| Formula | Space group | Theory | Remark | ΔE (vs. Ia-3 phase) [meV/atom] |
|---|---|---|---|---|
| In2O3 | Pbcn | DFT-PBE | doubtful: it includes the strain energy of another functional's geometry | 50.04 |